At the optB86b-vdW on r2SCAN geometries level, interstitial Al diffusion in ZrSi₂ (space group Cmcm) (c < a < b setting) (remark: not checked against measurements) shows a migration barrier (within the (010) plane) of 1.46 eV, a upper bound on the migration barrier (in all three dimensions) of 3.48 eV and a solution energy at the highest saddle (against bulk Al) of 3.99 eV. At the HSE06-D3(BJ) on r2SCAN+rVV10 geometries level, one N atom on suspended single-layer 1H-MoS₂ with one upper-face S replaced by O (remark: r2SCAN+rVV10 missed the one such barrier measured; the atom probably desorbs more easily than it passes; partly strain, at r2SCAN+rVV10's lattice constant) shows a barrier to pass through the sheet from where it lands (from above) of 1.45 eV, a barrier to pass through the sheet from where it lands (from below) of 1.43 eV and a barrier to pass through the sheet from its deepest site of 1.58 eV. At the DFT (PBEsol) level, the band of the antisymmetric C-H stretch of CH2 bonded to C and Si (mixed with the antisymmetric C-H stretch of CH3 bonded to C; one mode per cell) at the reacting site after the step O-H* + Si(nPr)Cl3 → O-Si(nPr)Cl2* + HCl on hydroxylated α-Al₂O₃(0001) (15.3 bridging OH/nm²) (slab model with a cell area of 1.4 nm²) (remark: the product may have lower forms) shows a mean length of the stretching bonds of 1.104 Å. At the DFT (PBEsol) level, the band of the bend of OH bonded to two Hf (the lower in wavenumber of 2 such; 3 modes per cell) at the reacting site before the step N-H* + MoO2Cl2 → N-MoO2Cl* + HCl on aminated monoclinic HfO2(001), with 3.8 bridging NH2 and 3.8 bridging OH per nm² (1.1 nm² cell) (remark: not checked against measurements) shows an infrared intensity (per cell, field normal to the surface) of 37 km/mol. According to DFT (r2SCAN), a W–N defect pair (WMo–NS) in molybdenite (MoS₂) (space group P6₃/mmc) (2H polytype, at the measured lattice, charge 0, Cs symmetry, atom: the defect's N, with 1 W and 2 Mo as neighbours) has a single-atom (Einstein) wavenumber (stiffest axis, with all other atoms held) of 590 cm-1, a single-atom (Einstein) wavenumber (middle axis, with all other atoms held) of 555 cm-1 and a single-atom (Einstein) wavenumber (softest axis, with all other atoms held) of 537 cm-1. According to HSE06-D3(BJ)//r2SCAN+rVV10, the ligand transfer F* + Hhfac → hfac* + HF, which hands hfac to a top Zr atom (originally bonded to 6 F) on a-ZrF₄ (in-plane supercell area: 1.39 nm2) (remark: r2SCAN+rVV10 missed its lab check on barriers; one site of one small amorphous model; the saddle may be that of another motion) has an activation barrier (from the adsorbed state) of 0.67 eV, a transition-state energy (relative to the separated reactants) of -0.33 eV and a reverse barrier (from the adsorbed products) of 0.11 eV. According to BEEF-vdW on rescaled rev-vdW-DF2 geometries, C diffusion toward the bulk at the W(100) surface (C coverage 1.2 × 10¹⁴ cm⁻², on-surface → subsurface (to 2.15 Å depth), lowest-energy site for each) (remark: the same calculation in rev-vdW-DF2 missed its lab check) has an overall barrier (without zero-point energy) of 2.69 eV. According to ωB97M-V//r2SCAN+rVV10, the ligand transfer F* + GeCl4 → Cl* + GeFCl3, which hands Cl to a top Ga atom (originally bonded to 5 F) on fivefold site on the (011̄2) surface of GaF₃ (in-plane supercell area: 2.01 nm2) (remark: r2SCAN+rVV10 missed its lab check on barriers; a more strongly bound state lies off this path; the ligand ends on another atom) has an overall barrier (largest rise from any state to a later one, desorption included) of 0.64 eV.